DFT results

With PET-MAD-S 1.6 (machine-learned potential), we obtain for CaLi2Cl2Br2 in Cmmm an enthalpy of formation of -2.2 eV/atom.

Calculations on CdAl4As4Te in R3m with LDA yield an enthalpy of formation of -0.4 eV/atom.

With PBEsol, we obtain for AgRbTe in P-6m2 an enthalpy of formation of -0.6 eV/atom.

Calculations on Ni2Mn3 in Immm with AM05 (remark: doubtful: it includes the strain energy of another functional's geometry) yield an enthalpy of formation of 0.1 eV/atom.

Calculations on ordered Ba0.5Sr0.25Ca0.25S in Cmmm with vdW-DF-C09 yield an enthalpy of formation of -2.4 eV/atom.

Calculations on Pt3Nb in I4/mmm with LAK (remark: doubtful: it includes the strain energy of another functional's geometry) yield an enthalpy of formation of -0.7 eV/atom.

With RPA@r2SCAN, we obtain for In2Ni2Sb in P-3m1 an enthalpy of formation of -0.1 eV/atom.

With HSE06, we obtain for Co3Ru3MoTa in P4mm an enthalpy of formation of 0.2 eV/atom.

With N12, we obtain for Pt4Ir in I4/m an enthalpy of formation of 0.0 eV/atom.

Calculations on IrB2 (iridium diboride) in Pmmn with MACE-MPA-0 (machine-learned potential) (remark: doubtful: it relaxed to a cell whose proportions differ from the given one's by over 8%) yield an enthalpy of formation of -0.1 eV/atom.

Calculations on YInSc3N5 in Imm2 with PET-OMAD-S (machine-learned potential) yield an enthalpy of formation of -1.6 eV/atom.

With PBEsol, we obtain for ordered Ge0.75Sn0.25Te in I-42m an enthalpy of formation of 0.1 eV/atom.